DFT results

| Compound | Space group | Method | Average Bader volume of Ni [Å³] | Average Bader volume of Al [Å³] | Average Bader volume of As [Å³] |
|---|---|---|---|---|---|
| nickel aluminum arsenide (Ni12Al3As) | No. 123 | r2SCAN | 12.3 | 5.0 | 13.8 |